Simulation summary

monoclinic Nb₃MoAs₆ [Cm], pressurized to 9 GPa
functional: hybrid DFT (HSE06)
N(E) within ~0.2 eV of EF: 0.248 states/eV per atom

rhombohedral Sc₂Co₃Ga [R-3m]
functional: MACE-MPA-0 (machine-learned potential)
V/N: 14 Å³ per atom

1T-titanium diselenide, -0.75% [1-100] uniaxial strain
functional: vdW-DF
N(E) within ~0.2 eV of EF: 0.281 states/eV per atom
mean Fermi velocity ⟨vF⟩: 2.823 10⁵ m/s
strain energy Es: 0.455 meV/atom
uniaxial stress (tension positive): -0.739 GPa

Fe3Ni [Immm], at 8 GPa
functional: DFT (PBEsol)
remark: doubtful
N(E) within ~0.2 eV of EF: 1.191 states/eV per atom
spin polarization near EF: -31.11 %

tetragonal BaPt₃Ge [I4mm], cell parameters taken from BaAu₃Ge
functional: DFT (r2SCAN)
average nearest-neighbour interatomic distance: 2.713 Å
d_avg (Pt site to first-shell neighbours): 2.771 Å

hexagonal Co₂B₃ [P6₃/mmc], cell parameters taken from Ru₂B₃
functional: PBEsol+DMFT
maximum long-time d-shell magnetic moment in the paramagnetic phase: 0.247 Bohr magnetons
max. d-shell μ_inst: 1.491 Bohr magnetons
quasiparticle mass enhancement 1/Z: 1.407

cubic Rb₂AgRhCl₆ [Fm-3m]
functional: hybrid DFT (HSE06)
computed smallest direct gap: 2.345 eV
orientationally averaged effective hole mass (harmonic average): 2.750 m_0

tetragonal Pb₃CdSe₄ [P4/mmm]
functional: HSE12s
computed band gap: 0.3 eV

tetragonal CsZn₄As₃ [P4/mmm]
functional: DFT-LDA
ΔHf: -0.3 eV atom⁻¹

tetragonal Rh₃IrAl₄ [P4/mmm], (110) biaxial strain, ε∥ = +2%, ε⊥ = 0
functional: DFT (PBEsol)
N(E) within ~0.2 eV of EF: 0.340 states/eV per atom
strain energy Es: 16.01 meV/atom
average in-plane stress (tensile positive): 9.211 GPa

tetragonal potassium ferrate(V) [I4/mmm]
functional: DFT (r2SCAN)
net magnetic moment μ: 0.6 Bohr magnetons per atom

tetragonal Fe₂CrCSn [P4/mmm]
functional: DFT (PBEsol)
N(E) within ~0.2 eV of EF: 0.907 states/eV per atom
spin polarization near EF: -9.37 %
Hill-averaged shear modulus GH: 111.1 GPa
polycrystalline Young's modulus (Hill): 280.3 GPa
single-crystal elastic constant C11: 361.3 GPa
single-crystal elastic constant C12: 67.07 GPa

Sr4AuZn3 [Pmm2], -1% biaxial strain in the (001) plane
functional: HISS+SOC
N(E) within ~0.2 eV of EF: 0.641 states/eV per atom

LiMgSc8Cu2Zn4 [P2/m]
functional: PET-OMat-S (machine-learned potential)
min. optical phonon freq. at Γ (imag. as negative): 54.16 cm⁻¹

trigonal AgNi₂InSb [P3m1]
functional: DFT (r2SCAN)
ΔHf: -0.1 eV atom⁻¹

Ga5AlSb3As3 [P3m1]
functional: MACE-MPA-0 (machine-learned potential)
ΔHf: -0.2 eV atom⁻¹